Simulation summary

Formula	Case	Theory	Remark	Result
gaseous SbOBr2	name: dibromooxoantimony	ωB97M-V//ωB97X-D3(BJ)	-	O 2p character of the excess-electron orbital in the relaxed anion 58 %; Br 4p character of the excess-electron orbital in the relaxed anion 22 %; Sb 5s character of the excess-electron orbital in the relaxed anion 10 %; Sb 5p character of the excess-electron orbital in the relaxed anion 8 %; rms radius of the added electron's orbital at the anion equilibrium geometry 2.0 Å
gaseous CuO2	name: copper dioxide	ωB97M-V//ωB97X-D3(BJ)	-	O 2p character of the excess-electron orbital in the relaxed anion 93 %; proportion of the additional electron's orbital in the relaxed negative ion not described by the free atoms' occupied shells 4 %; rms radius of the added electron's orbital at the anion equilibrium geometry 1.4 Å
gaseous CoOF2	name: difluorooxocobalt	ωB97M-V//ωB97X-D3(BJ)	-	O 2p character of the excess-electron orbital in the relaxed anion 91 %; Co 3d character of the excess-electron orbital in the relaxed anion 6 %; rms radius of the added electron's orbital at the anion equilibrium geometry 1.1 Å
gaseous Ge(OEt)3	name: triethoxogermanium	ωB97M-V//ωB97X-D3(BJ)	-	O 2p character of the excess-electron orbital in the relaxed anion 31 %; Ge 4p character of the excess-electron orbital in the relaxed anion 31 %; Ge 4s character of the excess-electron orbital in the relaxed anion 26 %; C 2p character of the excess-electron orbital in the relaxed anion 5 %; rms radius of the added electron's orbital at the anion equilibrium geometry 1.9 Å
gaseous PO2(OH)	name: hydroxodioxophosphorus	ωB97M-V//ωB97X-D3(BJ)	-	O 2p character of the excess-electron orbital in the relaxed anion 42 %; P 3s character of the excess-electron orbital in the relaxed anion 22 %; P 3p character of the excess-electron orbital in the relaxed anion 21 %; proportion of the additional electron's orbital in the relaxed negative ion not described by the free atoms' occupied shells 12 %; rms radius of the added electron's orbital at the anion equilibrium geometry 1.7 Å
gaseous Ge(O)H	name: hydridooxogermanium	ωB97M-V//ωB97X-D3(BJ)	-	O 2p character of the excess-electron orbital in the relaxed anion 47 %; Ge 4p character of the excess-electron orbital in the relaxed anion 19 %; H 1s character of the excess-electron orbital in the relaxed anion 18 %; Ge 4s character of the excess-electron orbital in the relaxed anion 12 %; proportion of the additional electron's orbital in the relaxed negative ion not described by the free atoms' occupied shells 4 %; rms radius of the added electron's orbital at the anion equilibrium geometry 1.9 Å
gaseous RhO(OH)2	name: dihydroxooxorhodium	ωB97M-V//ωB97X-D3(BJ)	a ground state's spin is unsure	O 2p character of the excess-electron orbital in the relaxed anion 49 %; Rh 4d character of the excess-electron orbital in the relaxed anion 48 %; rms radius of the added electron's orbital at the anion equilibrium geometry 1.4 Å
gaseous SeO3	name: selenium trioxide	ωB97M-V//ωB97X-D3(BJ)	-	O 2p character of the excess-electron orbital in the relaxed anion 65 %; Se 4p character of the excess-electron orbital in the relaxed anion 16 %; Se 4s character of the excess-electron orbital in the relaxed anion 13 %; proportion of the additional electron's orbital in the relaxed negative ion not described by the free atoms' occupied shells 6 %; rms radius of the added electron's orbital at the anion equilibrium geometry 1.7 Å
gaseous HSO2	name: hydridodioxosulfur	ωB97M-V//ωB97X-D3(BJ)	-	O 2p character of the excess-electron orbital in the relaxed anion 55 %; S 3p character of the excess-electron orbital in the relaxed anion 19 %; H 1s character of the excess-electron orbital in the relaxed anion 12 %; S 3s character of the excess-electron orbital in the relaxed anion 8 %; proportion of the additional electron's orbital in the relaxed negative ion not described by the free atoms' occupied shells 5 %; rms radius of the added electron's orbital at the anion equilibrium geometry 1.6 Å
gaseous MnOF	name: fluorooxomanganese	ωB97M-V//ωB97X-D3(BJ)	-	O 2p character of the excess-electron orbital in the relaxed anion 82 %; Mn 3d character of the excess-electron orbital in the relaxed anion 11 %; proportion of the additional electron's orbital in the relaxed negative ion not described by the free atoms' occupied shells 7 %; rms radius of the added electron's orbital at the anion equilibrium geometry 1.3 Å
gaseous PtOCl2	name: dichlorooxoplatinum	ωB97M-V//ωB97X-D3(BJ)	-	O 2p character of the excess-electron orbital in the relaxed anion 63 %; Pt 5d character of the excess-electron orbital in the relaxed anion 33 %; rms radius of the added electron's orbital at the anion equilibrium geometry 1.4 Å